As2 La2 O2 Ti1 Zn1 (P-4m2), under uniaxial strain of -1.5% in the [100] direction by r2SCAN-L → density of states within about 0.2 eV of the Fermi level 0.529 states/eV per atom
inverse Heusler Mn₂CoGe (F-43m) by DFT-LDA → density of states within about 0.2 eV of the Fermi level 0.853 states/eV per atom, mean Fermi velocity 1.254 10⁵ m/s, spin polarisation near the Fermi level 92.85 %, largest spin moment on one atom 2.459 μB
intermetallic TiAg₄Cu₅ (P3m1) by DFT-LDA → density of states within about 0.2 eV of the Fermi level 0.410 states/eV per atom
AlB2-type vanadium diboride, biaxially strained by -1.6% in the (0001) plane by DFT-LDA → density of states within about 0.2 eV of the Fermi level 0.389 states/eV per atom, mean Fermi velocity 5.118 10⁵ m/s, energy relative to the unstrained cell 9.754 meV/atom, mean in-plane stress, positive in tension -13.43 GPa
intermetallic Mg₄TaAg₅ (P4/mmm) by LAK → density of states within about 0.2 eV of the Fermi level 0.394 states/eV per atom
nickel trialuminide (NiAl₃) (P6₃/mmc) by TM → density of states within about 0.2 eV of the Fermi level 0.483 states/eV per atom
hafnium tantalum germanide (HfTa₂Ge₂) (P4/mbm) by DFT (PBEsol) → density of states within about 0.2 eV of the Fermi level 0.268 states/eV per atom
Cs2RhBr5 (P4/mmm), on the lattice of Cs2RhCl5 by r2SCAN meta-GGA (remark: doubtful) → density of states within about 0.2 eV of the Fermi level 0.726 states/eV per atom
niobium molybdenum sulfide (NbMo₂S₄) (C2/m) by PBEsol+SOC → density of states within about 0.2 eV of the Fermi level 0.442 states/eV per atom
Sc5Sb4Se (I4/m) by DFT (PBEsol) → density of states within about 0.2 eV of the Fermi level 0.279 states/eV per atom
intermetallic Rh₃CuAl₄ (Pmmm) by PBEsol+SOC → density of states within about 0.2 eV of the Fermi level 0.393 states/eV per atom
intermetallic Cu₃Ag₂Sn (Amm2), under uniaxial strain of +2.4% in the [100] direction by r2SCAN meta-GGA → density of states within about 0.2 eV of the Fermi level 0.282 states/eV per atom, energy relative to the unstrained cell 1.604 meV/atom, uniaxial stress, positive in tension 1.132 GPa